tetragonal Pb2HFBr2 [P-4m2, #115]
functional: MS2
effective mass of electrons: 0.36 m₀